Simulation summary

At the PBEsol level, PbSn5S2Se2Te2 (space group Amm2, orthorhombic) (remark: doubtful: the gap is so narrow that the bands may be inverted) shows an electron effective mass of 0.16 mₑ.
According to r²SCAN+rVV10, KGeP (space group R3m, rhombohedral) has a hole conductivity effective mass (directional harmonic mean) of 0.395 mₑ.